DFT results

BaPdGa₆ intermetallic (space group P4/mmm) / hybrid DFT (HSE06) / mean density of states in a window of roughly ±0.4 eV centred on E_F: 0.259 states/eV per atom
silver thallium vanadium chloride (AgTl₂VCl₆), (10-10) film, about 12 Å thick (on the ordered crystal's own axes), with I for the outermost Cl / DFT (r2SCAN) / electron affinity (EA): 5.16 eV